Calculations on TaSiC<sub>2</sub> (R3m, no. 160) with PET-MAD-S 1.6 (machine-learned potential) yield a frequency of the lowest Γ-point optical mode (negative values denote imaginary frequencies) of 179.7 1/cm.
With PET-OMAD-S (machine-learned potential), we obtain for Al3P2As (Pmn21) a frequency of the lowest Γ-point optical mode (negative values denote imaginary frequencies) of 74.73 1/cm.
Calculations on ScNbSi4 (Amm2) with SevenNet-l3i5 (machine-learned potential) yield a frequency of the lowest Γ-point optical mode (negative values denote imaginary frequencies) of 135.8 1/cm.
With PET-OMat-S+D3(BJ) (machine-learned potential), we obtain for ordered AlP<sub>0.6</sub>Sb<sub>0.4</sub> (I-4m2, no. 119) a frequency of the lowest Γ-point optical mode (negative values denote imaginary frequencies) of 52.49 1/cm.
Calculations on PtCu<sub>5</sub> intermetallic (Cmmm, no. 65) with MACE-MPA-0 (machine-learned potential) yield a frequency of the lowest Γ-point optical mode (negative values denote imaginary frequencies) of 113.5 1/cm.
With MACE-MPA-0 (machine-learned potential), we obtain for RbPb2AsBr2 (P-6m2) a frequency of the lowest Γ-point optical mode (negative values denote imaginary frequencies) of 32.34 1/cm.
With DFT-PBE, we obtain for ordered In<sub>0.6</sub>Ga<sub>0.4</sub>As<sub>0.6</sub>Sb<sub>0.4</sub> (R3m, no. 160) a frequency of the lowest Γ-point optical mode (negative values denote imaginary frequencies) of 27.86 1/cm.
With MACE-MPA-0 (machine-learned potential), we obtain for lead cadmium telluride (PbCdTe<sub>2</sub>) (R-3m, no. 166) a frequency of the lowest Γ-point optical mode (negative values denote imaginary frequencies) of 34.63 1/cm.
With DFT-PBEsol, we obtain for silver aluminum telluride (AgAlTe<sub>2</sub>) (P3m1, no. 156) a frequency of the lowest Γ-point optical mode (negative values denote imaginary frequencies) of 25.68 1/cm.
Calculations on In2AlAs2Sb (Imm2) with DFT-PBE yield a frequency of the lowest Γ-point optical mode (negative values denote imaginary frequencies) of 45.75 1/cm.
Calculations on yttrium manganese aluminum antimonide (Y<sub>2</sub>Mn<sub>2</sub>AlSb) (Amm2, no. 38) with DFT-PBEsol yield a frequency of the lowest Γ-point optical mode (negative values denote imaginary frequencies) of 102.3 1/cm.
Calculations on AgCu<sub>2</sub>Sn intermetallic (P-6m2, no. 187) with DFT (LDA) yield a frequency of the lowest Γ-point optical mode (negative values denote imaginary frequencies) of 89.40 1/cm.
Calculations on CoCu<sub>2</sub> intermetallic (I4/mmm, no. 139) with PET-OMat-S (machine-learned potential) yield a frequency of the lowest Γ-point optical mode (negative values denote imaginary frequencies) of 146.4 1/cm.
Calculations on CoPdNi (P3m1) with DFT-PBEsol yield a frequency of the lowest Γ-point optical mode (negative values denote imaginary frequencies) of 95.41 1/cm.
Calculations on MnCuCdAl intermetallic (P4mm, no. 99) with MACE-MPA-0 (machine-learned potential) yield a frequency of the lowest Γ-point optical mode (negative values denote imaginary frequencies) of 98.25 1/cm.
Calculations on Ag<sub>3</sub>Al<sub>4</sub> intermetallic (C2/m, no. 12) with MACE-MPA-0 (machine-learned potential) yield a frequency of the lowest Γ-point optical mode (negative values denote imaginary frequencies) of 76.62 1/cm.